HSE06-D3(BJ)//r2SCAN+rVV10 run on amorphous SiO2 with 2.1 OSiMe3 and 2.1 OH per nm², etch step (*O)3Si(OH) + HF(g) + H2O(g) → (*O)2SiF(OH) + *OH + H2O(g) (HF breaking the Si-O back bond, with H2O as the proton's relay), at the Si that starts bonded to O at 1.60, O at 1.61, O at 1.62 and O at 1.65 Å, whose 1.61 Å bond breaks, 1.45 nm² cell (remark: r2SCAN+rVV10 missed its lab check on barriers; a higher saddle may lie on the way; a lower path may exist; one patch of a glass that a learned potential made; one site of one small amorphous model; the product is barely a minimum) finished: backward barrier from the surface-bound products = 0.04 eV
HSE06 run on a-Hf0.5Zr0.5O2/a-SiO2 interface with a nearby oxygen vacancy, 0.3 Å into the amorphous Hf0.5Zr0.5O2 from interface 1, total charge 0, reaction: the O vacancy + H2 → 2 H on its cations (remark: one path at one site in one model; the H2 is bound to the site; not checked against measurements) finished: Ea,rev = 1.29 eV
HSE06-D3(BJ)//r2SCAN+rVV10 run on GaN(0001) with three NH2 and one NH3 per four top-layer Ga atoms, one on each, etch step *Ga + *NH2 + HI(g) → *Ga-I + NH3(g) (HI turning NH2 into NH3), 1.05 nm² surface cell (remark: not checked against measurements; a higher saddle may lie on the way; the polar slab has an unscreened field; the saddle covers only a later part of the step; the saddle covers only part of the step; the saddle may be that of another motion) finished: backward barrier from the adsorbed product state = 0.89 eV
RPBE//r2SCAN+rVV10 run on otherwise hydrogen-terminated Si(001)-2×1 surface, reaction GeCl3* + H* → GeCl2* + HCl(g) (elimination from an adsorbed fragment; the group's Cl leaves with the other site's H) at the two atoms of one dimer (Si-GeCl3 and Si-H), 2.36 nm² supercell (remark: not checked against measurements; the path's product lies well above the lowest; the saddle may be that of another motion) finished: backward activation energy from the adsorbed product complex = -0.11 eV
rev-vdW-DF2//r2SCAN+rVV10 run on clean (110) surface of Ta, reaction Ti(NMe2)3* → Ti(NMe2)2* + NMe2* (further dissociation; following Ti(NMe2)4 → Ti(NMe2)3* + NMe2*; the grafted Ti is bonded to three Ta of the surface), 1.23 nm² surface cell (remark: not checked against measurements; a structure isn't fully relaxed; its electronic state is in doubt; the starting surface has a lower form) finished: Ea,rev = 0.02 eV
r²SCAN run on threefold-coordinated Ga atom with one dangling bond and three N neighbours, near the interface between SiO2 and the polar faces of GaN, 0.7 Å into the GaN from interface 1, the Ga face, (0001), of GaN against SiO2, total charge 0, reaction: among the atoms of Ga-H + HF, a step that breaks Ga-H and F-H and forms Ga-F, Ga-H and H-H (remark: one path at one site in one model; a more direct path may be much lower; an end point may not be fully relaxed; the path dips below its end; not checked against measurements) finished: Ea,rev = 0.10 eV
r2SCAN+rVV10 run on hydroxylated α-Al2O3(0001), with 15.3 bridging OH per nm², reaction O-H* + O-AlH2(NEtMe2)* → (O)2AlH(NEtMe2)* + H2 (later ligand exchange; following O-H* + AlH3(NEtMe2) → O-AlH2(NEtMe2)* + H2; the grafted Al is bonded to one O and one OH of the surface), 1.37 nm² cell (remark: this method missed its lab check on barriers; the product probably has a lower form) finished: backward activation energy from the adsorbed product complex = 0.93 eV
r²SCAN run on Ga dangling bond with two As and one O back-bond near the Al2O3/cation-terminated In0.5Ga0.5As(001) interface, 0.5 Å into the In0.5Ga0.5As from interface 2, the lower cation-terminated (001) face of In0.5Ga0.5As against Al2O3, total charge 0, reaction: among the atoms of Ga-H + H′2, a step that breaks In-H and H-H and forms Ga-H, In-O and H-H (remark: one path at one site in one model; a more direct path may be much lower; not checked against measurements) finished: Ea,rev = 0.72 eV
ωB97M-V//r2SCAN+rVV10 run on HfF4 (100), ligand transfer F* + SiCl4 → Cl* + SiFCl3, which hands Cl to a top Hf atom (originally bonded to 6 F; already with 2 Cl in place of as many F), 1.52 nm² surface cell (remark: r2SCAN+rVV10 missed its lab check on barriers; other bonds change too) finished: backward barrier from the adsorbed product state = 1.54 eV
r2SCAN+rVV10 run on hydroxylated hexagonal La2O3(0001), with 10.0 OH per nm², reaction O-AlMeCl* + H2O → O-AlCl(OH)* + CH4 (co-reactant's ligand exchange; following O-H* + AlMe2Cl → O-AlMeCl* + CH4; the grafted Al is bonded to one O and one OH of the surface), 1.20 nm² cell (remark: this method missed its lab check on barriers; a higher saddle may lie on the way; the barrier may be largely the molecule's release from another site; the saddle covers only a later part of the step; the saddle covers only part of the step) finished: backward barrier from the adsorbed products = 2.03 eV
HISS run on V_O near the HfO2/Si(001) interface, 1.1 Å into the amorphous HfO2 from interface 1, the upper (001) face of Si against HfO2, total charge 0, reaction: the O vacancy + H2 → 2 H on its cations (remark: one path at one site in one model; the bonds that change differ from those named; an end point may not be fully relaxed; more than one step, with one saddle converged; the path dips below its end; not checked against measurements) finished: Ea,rev = 1.16 eV
RPBE run on Si DB (SiO2≡Si•) near the SiO2/strained Si0.75Ge0.25(110) interface (Si0.75Ge0.25 lattice-matched to Si), 1.4 Å into the amorphous SiO2 from interface 1, total charge 0, reaction: Si• + NH3 → Si-NH2 + H (remark: one path at one site in one model; the bonds that change differ from those named; the released atom ends up bonded, not free; only one step of a longer route, starting from an intermediate; not checked against measurements) finished: Ea,rev = 0.54 eV
rev-vdW-DF2//r2SCAN+rVV10 run on Ge(111), with one H on each top Ge atom, etch step (*Ge)SiBr3 + Br(g) → *Ge• + SiBr4(g) (Br• breaking the last Si-Ge back bond, from the Si side), 1.25 nm² cell (remark: r2SCAN+rVV10 missed its lab check on barriers; a barrierless path may exist; its electronic state is in doubt; semilocal DFT tends to lower or remove radicals' barriers) finished: backward barrier from the adsorbed product state = 1.27 eV, overall energy barrier, desorption included (largest energy rise from any state to any later state) = 0.31 eV
rev-vdW-DF2//r2SCAN+rVV10 run on bare Cu2O(111), etch step COF2(g) → COF (on 1 Cu and 1 O) + F (on 2 Cu), with the surface's Cu-Cu formed, and Cu-Cu, Cu-Cu, Cu-O and Cu-O parted (COF2 breaking its C-F bond), 1.24 nm² cell (remark: not checked against measurements; the path starts from an adduct; the reference surface relaxed to a lower form; the saddle covers only a later part of the step; the saddle covers only part of the step; the surface is metastable, as it has a lower form) finished: reverse reaction barrier = 1.21 eV
ωB97M-V//r2SCAN+rVV10 run on β-Si3N4(0001) with 6.0 NH2 and 6.0 NH per nm², etch step (*N)2(*NH)Si(NH2) + HF(g) → (*N)(*NH)SiF(NH2) + *NH (HF breaking the Si-N back bond (to *N), with a neighbouring group of the surface as the proton's relay), 1.50 nm² cell (remark: r2SCAN+rVV10 missed its lab check on barriers) finished: reverse reaction barrier = 1.54 eV
LC-ωPBE run on a Si dangling bond (backed by three C) near the interface of Al2O3 on 4H-SiC(0001), 0.8 Å into the 4H-SiC from interface 1, the Si face, (0001), of 4H-SiC against Al2O3, total charge 0, reaction: Si• + HCl → Si-Cl + H (remark: one path at one site in one model; a doubtful saddle; no saddle lies above both ends; the path dips below its end; not checked against measurements) finished: Ea,rev = 0.87 eV
RPBE//r2SCAN+rVV10 run on clean InAs (111)B substrate with the (2×2) surface structure, reaction Al(CH3)3(g) → Al(CH3)2* + CH3* (dissociative adsorption) at two atoms of one trimer (bare As and bare As), 1.92 nm² surface cell (remark: r2SCAN+rVV10 missed its lab check on barriers; other bonds change too) finished: Ea,rev = 0.00 eV
RPBE//r2SCAN+rVV10 run on single MoS2 layer, etch step O3(g) → O (on 1 S) + O2 (near the surface, with no covalent bond to it) (O3 breaking its O-O bond), 1.40 nm² surface cell (remark: not checked against measurements; a spin crossing wasn't calculated; its electronic state is in doubt) finished: reverse reaction barrier = 2.50 eV
r2SCAN+rVV10 run on Si dangling bond with two Si and one O back bonds near the Si(001)/Al2O3 interface, 0.6 Å into the Si from interface 1, the upper (001) face of Si against Al2O3, total charge 0, reaction: Si-H + NH3 → Si-NH2 + H2 (remark: one path at one site in one model; the bonds that change differ from those named; the products have a lower arrangement; not checked against measurements) finished: Ea,rev = 0.53 eV, energy difference between final and initial states, E_f − Ei = 0.48 eV
ωB97M-V//r2SCAN+rVV10 run on clean amorphous HfO2 surface, etch step *HfBr3 + HBr(g) → *HfBr3-Br + H (on 1 O), where Br is shared with Hf and Hf (HBr splitting its H-Br bond; once the site has reacted with 3 HBr), 1.19 nm² surface cell (remark: not checked against measurements; a higher saddle may lie on the way; a lower path may exist; a surface atom is also pulled from its site; one patch of a glass that a learned potential made; other bonds change too; the product isn't quite the equation's; the saddle covers only a later part of the step; the saddle covers only part of the step; the saddle may be that of another motion) finished: reverse reaction barrier = 0.82 eV